1. Mo₃Mg₂O₈(0001) slab (P6₃mc, #186): r²SCAN (remark: may be polar) surface energy per unit area 1.3 J/m2
2. ZnYCsTe₃(130) slab (Cmcm, #63): r²SCAN surface energy per unit area 0.3 J/m2
3. MoTe₃O₉(11-20) slab (P31c, #159): PBEsol surface energy per unit area 0.6 J/m2
4. Ta2GaC MAX phase (P63/mmc), (20-21) surface: r²SCAN surface energy per unit area 2.2 J/m2